At the optB88-vdW//rev-vdW-DF2 level, the surface reaction BHI_ads → BI_ads + H_ads on single-crystal Mo(110) (remark: the same calculation in rev-vdW-DF2 missed its lab check; the barrier may be far too high, as the path may not begin at the reactant's lowest pose; only an estimate, as no saddle converged) shows an energy barrier for the surface reaction from the adsorbed initial state of 0.41 eV.